Simulation summary

| Crystal | System | Functional | Remark | Result |
|---|---|---|---|---|
| an O vacancy near the interface of SiO2 on Si0.75Ge0.25(001) strained to Si | 0.1 Å into the amorphous SiO2 from interface 1, total charge +1, reaction: Si-H-Si → Si-Si + H on a nearby anion | HSE06 + transition-state theory with a kT/h prefactor | one path at one site in one model; more than one step, with one saddle converged; not checked against measurements | base-10 logarithm of the zero-point-corrected forward rate in s⁻¹ at 125 °C -9.4; base-10 logarithm of the zero-point-corrected forward rate in s⁻¹ at 400 °C 0.0; log10(k_reverse [s⁻¹]) at 125 °C, incl. ZPE 0.9; log10(k_reverse [s⁻¹]) at 400 °C, incl. ZPE 6.0 |
| gaseous Ge(MeCp)2 | name: bis(methylcyclopentadienyl)germanium | binary-encounter-Bethe (BEB) theory on G0W0 levels//ωB97X-D3(BJ) | not checked against measurements | Maxwellian electron-impact ionization rate coefficient at Te = 2 eV 1.9e-15 m³/s; Maxwellian electron-impact ionization rate coefficient at Te = 3 eV 1.2e-14 m³/s; Maxwellian electron-impact ionization rate coefficient at Te = 5 eV 6.1e-14 m³/s; Maxwellian electron-impact ionization rate coefficient at Te = 10 eV 2.7e-13 m³/s |
| bixbyite In2O3 | point defect Gd(In), C2-symmetric In site, neutral, 1e20 defects/cm³ | PBEsol (partly with r2SCAN force constants) + T-matrix and Boltzmann transport | the same calculation in r2SCAN missed its lab check | κph at 300 K for a 20 nm phonon-boundary scattering length 3.48 W/m-K; κph at 300 K for a 100 nm phonon-boundary scattering length 5.76 W/m-K; κph at 300 K for a 1000 nm phonon-boundary scattering length 9.66 W/m-K |
| Ge vacancy near the GeO2/Ge(001) interface | 3.5 Å into the Ge from interface 1, at a site bonded to 4 Ge | DFT-HSE06 | one site in one model; this method missed its lab check | isotropic Ge-73 hyperfine coupling constant of the atom with the largest spin density, charge state -1 -192.5 MHz |
| Al(N(CH3)2)(acac) adsorbed on Al-terminated Ni2Al3(10-11) | acac: acetylacetonate | optB88-vdW//rev-vdW-DF2 | the same calculation in rev-vdW-DF2 missed its lab check | formation energy E_f with respect to solid aluminum and gaseous CH4, H2O, NH3 and H2 2.18 eV |
| hydroxyl-terminated α-Al2O3(0001) (15.3 μ-OH/nm²) | band of the Hf-Cl stretch of Cl bonded to Hf (one mode per cell) at the reacting site before the step O-H* + (O)2HfCl2* → (O)3HfCl* + HCl (earlier: HfCl4 binds at O-H and loses Cl as HCl, then the grafted group loses Cl as HCl to another O-H), 1.4 nm² cell | rev-vdW-DF2 | not checked against measurements; less sure, as it couples to atoms that were held | IR intensity per cell with the field normal to the surface 15 km/mol |
| HfO2/SiO2/strained-Si0.75Ge0.25(001) stack (Si in-plane lattice parameter) | O atom (bonded to 2 Si at 1.61 to 1.63 Å with an angle of 159°; 2.3 Å from the defect's centre; 0.1 Å into the Si0.75Ge0.25 from the Si0.75Ge0.25/SiO2 interface at the channel's lower face) at a Si dangling bond (backed by two Ge and one O) with added S (charge 0; spin moment 1 μB; 0.8 Å into the amorphous SiO2 from the Si0.75Ge0.25/SiO2 interface at the channel's lower face) in a stack | PBEsol ΔSCF on HSE06 geometries | atoms' shifts narrowly missed their lab check; one small model of the interface; the alloy is an ordered stand-in | O 1s initial-state shift referenced to the same atom without the defect -0.27 eV; final-state component of the O 1s CLS vs. the same atom in the defect-free cell -0.29 eV |
| amorphous SiO2/amorphous InGaZnO4 heterostructure | O atom (bonded to 2 Ga at 1.85 to 1.86 Å and 1 Zn at 2.14 Å; 3.2 Å from the defect's centre; 3.5 Å into the amorphous InGaZnO4 from the interface) at an O vacancy with added S (charge 0; 0.7 Å into the amorphous InGaZnO4 from the interface) in a stack | HSE06 ΔSCF | atoms' shifts narrowly missed their lab check; one small model of the interface | change in the same atom's O 1s binding energy on introducing the defect -0.08 eV |